Mn at an interstitial site (Mn_i) in indium antimonide-I was studied in DD-RSH-CAM (remark: this charge state isn't settled), where its distance between Mn and its nearest neighbor Sb in the +2 charge state equals 2.85 Å.